According to r²SCAN+D3(BJ)-ATM, Mg4SiGeO8 in I-4, No. 82 has an average ε∞ of 2.752, an orientationally averaged refractive index in the long-wavelength limit of 1.659 and an extraordinary minus ordinary refractive index of -0.010. According to LDA, RaCaPd2O6 in P3m1 has an average ε∞ of 5.557 and an orientationally averaged refractive index in the long-wavelength limit of 2.357.